{"compound": "HgMnNi6", "space_group": "P4/mmm", "method": "SevenNet-l3i5 (machine-learned potential)", "remark": "without LO-TO splitting", "top optical phonon [cm⁻¹]": 235}
{"compound": "Co5NiPd2", "space_group": "R3m", "method": "EAM (force field)", "remark": "without LO-TO splitting", "top optical phonon [cm⁻¹]": 294}
{"compound": "Si7Sn", "space_group": "P-4m2", "method": "GFN1-xTB (tight binding)", "remark": "without LO-TO splitting", "top optical phonon [cm⁻¹]": 456}
{"compound": "Pt6SnTa", "space_group": "P4/mmm", "method": "PET-MAD-S 1.6 (machine-learned potential)", "remark": "without LO-TO splitting", "top optical phonon [cm⁻¹]": 161}
{"compound": "CoRh4Ti5", "space_group": "P4/mmm", "method": "PET-OMat-S (machine-learned potential)", "remark": "without LO-TO splitting", "top optical phonon [cm⁻¹]": 284}
{"compound": "T1-phase NaNbO3", "method": "GGA-PBEsol", "remark": "without LO-TO splitting", "top optical phonon [cm⁻¹]": 902}
{"compound": "VPt4Ni3Si4", "space_group": "Pm", "method": "SevenNet-0 (machine-learned potential)", "remark": "without LO-TO splitting", "top optical phonon [cm⁻¹]": 404}
{"compound": "In3Pd4", "space_group": "R-3", "method": "PET-OMAD-S (machine-learned potential)", "remark": "without LO-TO splitting", "top optical phonon [cm⁻¹]": 190}
{"compound": "AgCoCuSn", "space_group": "Pmmm", "method": "optB88-vdW", "remark": "without LO-TO splitting", "top optical phonon [cm⁻¹]": 208}
{"compound": "Ag2Al2Cu", "space_group": "I4/mmm", "method": "GGA-PBEsol", "remark": "without LO-TO splitting", "top optical phonon [cm⁻¹]": 301}
{"compound": "AuHfMnRh", "space_group": "F-43m", "method": "GGA-PBEsol", "remark": "without LO-TO splitting", "top optical phonon [cm⁻¹]": 180}
{"compound": "BaNiPb2", "space_group": "Cmcm", "method": "GGA-PBEsol", "remark": "without LO-TO splitting", "top optical phonon [cm⁻¹]": 188}
{"compound": "Ga3InSe4Te2", "space_group": "Cm", "method": "PET-OMAD-S+D3(BJ) (machine-learned potential)", "remark": "without LO-TO splitting", "top optical phonon [cm⁻¹]": 275}
{"compound": "Sr3Ta2ZrO9", "space_group": "P-3m1", "method": "MACE-MPA-0 (machine-learned potential)", "remark": "without LO-TO splitting", "top optical phonon [cm⁻¹]": 695}
{"compound": "TiPt2Al5", "space_group": "P2/m", "method": "GGA-PBEsol", "remark": "without LO-TO splitting", "top optical phonon [cm⁻¹]": 386}
{"compound": "α-AuTi3", "method": "BLYP", "remark": "without LO-TO splitting", "top optical phonon [cm⁻¹]": 221}